According to MACE-MPA-0 (machine-learned potential), PdPt3Si4 (Amm2) has a ΔEf of -0.58 eV atom⁻¹.
According to r2SCAN+rVV10, InB4Sb5 (R3m) (remark: doubtful: it includes the strain energy of another functional's geometry) has a ΔEf of 0.36 eV atom⁻¹.
At the DFT-PBE level, In3Al2GaN3As3 (Cm) shows a ΔEf of -0.27 eV atom⁻¹.
According to DFT-r2SCAN, Ge4Bi3SbTe10 (Pm) (remark: doubtful) has a ΔEf of -0.10 eV atom⁻¹.
At the DFT (LDA) level, CdHgSTe (Pmm2) shows a ΔEf of -0.33 eV atom⁻¹.
At the PBE+D3(BJ) level, ordered MoS1.25Se0.75 (Pm) (Pm order with 50% unlike pairs) shows a ΔEf of -0.89 eV atom⁻¹.
According to DFT-PBEsol, LiMgAuSn (F-43m) has a ΔEf of -0.45 eV atom⁻¹.
According to DFT-PBEsol, Sr2InMnO5F (Pmmm) (remark: not the ground state) has a ΔEf of -2.30 eV atom⁻¹.
At the revTPSS level, BaPbZr2O6 (I-42m) (remark: doubtful: it includes the strain energy of another functional's geometry) shows a ΔEf of -2.93 eV atom⁻¹.
At the revPBE+D3(BJ) level, Ga3Al4P7 (R3m) (R3m order with 29% unlike pairs) (remark: doubtful: it includes the strain energy of another functional's geometry) shows a ΔEf of -0.49 eV atom⁻¹.
At the PBE+D3(BJ) level, silver metasilicate (Ag2SiO3) (Pmmn) (remark: doubtful: it includes the strain energy of another functional's geometry) shows a ΔEf of -1.31 eV atom⁻¹.
According to MACE-MPA-0 (machine-learned potential), MoPtSe4 (P2/m) (remark: doubtful: it includes the strain energy of another functional's geometry) has a ΔEf of -0.28 eV atom⁻¹.
According to DFT-PBE, W2MoSnS8 (P-6m2) (remark: doubtful: it includes the strain energy of another functional's geometry) has a ΔEf of -0.55 eV atom⁻¹.
At the WC level, GeSb2S4 (I-4m2) shows a ΔEf of -0.30 eV atom⁻¹.
According to SevenNet-0 (machine-learned potential), In2Al3As5 (R3m) has a ΔEf of -0.37 eV atom⁻¹.
At the DFT-r2SCAN level, V5NbC3N3 (P3m1) (remark: doubtful: it includes the strain energy of another functional's geometry) shows a ΔEf of -0.89 eV atom⁻¹.
At the MACE-MPA-0 (machine-learned potential) level, monoclinic AlGaO3 (C2/m) shows a ΔEf of -2.53 eV atom⁻¹.
According to WC, MgCdZn2S4 (P3m1) has a ΔEf of -0.92 eV atom⁻¹.
According to DFT-PBE, Cu2PbO2 (C2/c) has a ΔEf of -0.67 eV atom⁻¹.
According to DFT-r2SCAN, ThAu2Ge2 (P4/nmm) has a ΔEf of -0.48 eV atom⁻¹.
At the DFT-r2SCAN level, In2GaSb3 (P3m1) shows a ΔEf of -0.22 eV atom⁻¹.
At the TPSS level, MnCu3 (Cmmm) (remark: not the ground state; doubtful: it includes the strain energy of another functional's geometry) shows a ΔEf of 0.12 eV atom⁻¹.
According to DFT-r2SCAN, GaInAsSb (R3m) (remark: doubtful: it includes the strain energy of another functional's geometry) has a ΔEf of -0.33 eV atom⁻¹.
According to DFT (LDA), Ba2LaFe3O9 (P-3m1) has a ΔEf of -2.49 eV atom⁻¹.